Calculated properties

Within DFT-r2SCAN, ordered Sr0.5Ca0.5Cu (P63mc, #186) is found to have a total magnetic moment per atom of 0.0 μB/atom.
Within DFT-r2SCAN, LiLuNi2B8 (Amm2) is found to have a total magnetic moment per atom of 0.0 μB/atom.